DFT results

r2SCAN+rVV10 predicts that C15H18Cl2O (C2) has a hole mass (along b) of 5.5 m_e, a hole mass (at 2° from [101]) of 9.9 m_e and a hole mass (at 27° from c) of 36 m_e. r2SCAN+rVV10 gives Tl(NH3)2Cl (C2/c) a hole mass (along b) of 1.0 m_e, a hole mass (at 2° from [101]) of 1.3 m_e and a hole mass (at 25° from [10−1]) of 6.7 m_e. r2SCAN+rVV10 predicts that BaAgCdCl6 (#5) has a hole mass (along b) of 2.4 m_e and a hole mass (at 2° from a) of 23 m_e. r2SCAN meta-GGA gives Cs2Li2PuO4 (#12) a hole mass (at 6° from the normal to the bc plane) of 19 m_e. r2SCAN+rVV10 gives C8H24AlGe2P (#2) a hole mass (at 9° from b) of 3.1 m_e and a hole mass (at 13° from the normal to the ab plane) of 12 m_e. r2SCAN meta-GGA predicts that CsClO3 (#160) has a hole mass (in the ab plane) of 7.5 m_e and a hole mass (along c) of 2.2 m_e. r2SCAN meta-GGA predicts that avogadrite (KBF4) (#62) has a hole mass (along b) of 18 m_e, a hole mass (along c) of 27 m_e and a hole mass (along a) of 44 m_e. r2SCAN meta-GGA predicts that NdTbO2(CN2) (#156) has a hole mass (in the ab plane) of 3.4 m_e and a hole mass (along c) of 2.5 m_e. r2SCAN meta-GGA gives TlBi2ScO6 (#146) a hole mass (in the ab plane) of 2.9 m_e and a hole mass (along c) of 3.7 m_e. r2SCAN+rVV10 predicts that LiH2At (Cmcm) has a hole mass (along b) of 0.94 m_e, a hole mass (along c) of 1.9 m_e and a hole mass (along a) of 2.8 m_e. r2SCAN meta-GGA gives Li8CoN3 (#12) a hole mass (along b) of 0.79 m_e and a hole mass (at 5° from a) of 19 m_e. r2SCAN+rVV10 gives CaMgAsI (#166) a hole mass (in the ab plane) of 0.85 m_e and a hole mass (along c) of 16 m_e. r2SCAN meta-GGA gives MgRuF6 (#163) a hole mass (in the ab plane) of 15 m_e. r2SCAN+rVV10 predicts that AuSbSe (#15) has a hole mass (at 7° from the normal to the ab plane) of 0.17 m_e, a hole mass (along b) of 0.53 m_e and a hole mass (at 7° from a) of 1.1 m_e. r2SCAN meta-GGA gives RaZnPH (#156) a hole mass (in the ab plane) of 0.60 m_e and a hole mass (along c) of 4.1 m_e. r2SCAN+rVV10 gives K3Bi2TiTe6 (#12) a hole mass (along b) of 0.48 m_e, a hole mass (at 20° from the normal to the bc plane) of 1.4 m_e and a hole mass (at 20° from c) of 5.8 m_e. r2SCAN+rVV10 gives C20H18N2O8 (#2) a hole mass (at 8° from b) of 8.4 m_e and a hole mass (at 16° from a) of 21 m_e. r2SCAN meta-GGA gives Rb4PdSi2O7 (#2) a hole mass (at 2° from [111]) of 3.5 m_e. r2SCAN+rVV10 gives Sr2GeS4 (#40) a hole mass (along a) of 1.4 m_e, a hole mass (along b) of 2.0 m_e and a hole mass (along c) of 2.9 m_e. r2SCAN+rVV10 predicts that Ag2SbBr5 (#8) has a hole mass (at 26° from the normal to the ab plane) of 1.0 m_e, a hole mass (along b) of 3.5 m_e and a hole mass (at 7° from [10−1]) of 8.0 m_e. r2SCAN+rVV10 gives Cu2IBr (#122) a hole mass (in the ab plane) of 1.1 m_e and a hole mass (along c) of 1.1 m_e. r2SCAN+rVV10 predicts that Cs2Ag2PuSe4 (#12) has a hole mass (along b) of 0.46 m_e and a hole mass (along a) of 3.5 m_e. r2SCAN meta-GGA gives RbKTeO4 (#40) a hole mass (along a) of 4.1 m_e and a hole mass (along c) of 11 m_e. r2SCAN+U gives CrSbPoO6 (#163) a hole mass (in the ab plane) of 5.7 m_e and a hole mass (along c) of 5.3 m_e. r2SCAN+rVV10 gives Mg3(TeO3)2Cl2 (#12) a hole mass (at 8° from [101]) of 1.3 m_e, a hole mass (along b) of 8.3 m_e and a hole mass (at 4° from [10−1]) of 11 m_e. r2SCAN meta-GGA predicts that CaNbO2N (#26) has a hole mass (along c) of 0.40 m_e, a hole mass (along b) of 7.4 m_e and a hole mass (along a) of 9.2 m_e. r2SCAN+rVV10 gives C10H14B2Cl4MnN2O4 (#2) a hole mass (at 6° from a) of 23 m_e. r2SCAN meta-GGA predicts that K4ReO5 (#79) has a hole mass (in the ab plane) of 15 m_e and a hole mass (along c) of 38 m_e. r2SCAN+rVV10 predicts that C7H9N (#15) has a hole mass (along b) of 1.9 m_e, a hole mass (at 7° from the normal to the bc plane) of 2.6 m_e and a hole mass (at 7° from c) of 41 m_e. r2SCAN+rVV10 gives CaCl2 (Pbcn) a hole mass (along a) of 1.8 m_e, a hole mass (along c) of 7.3 m_e and a hole mass (along b) of 8.6 m_e. r2SCAN+rVV10 gives C4H12F2Ga2N2O8P2 (#2) a hole mass (along b) of 3.0 m_e and a hole mass (at 3° from a) of 32 m_e. r2SCAN+rVV10 predicts that C13H22SSi2 (P-1) has a hole mass (at 6° from a) of 4.7 m_e and a hole mass (at 5° from c) of 10 m_e.